With DFT-PBEsol, we obtain for AlBN2 (P3m1) (-1.2% axial strain in the [0001] direction) a strain energy of 2.239 meV per atom and a longitudinal stress in uniaxial tension (+) or compression (−) of -7.175 GPa.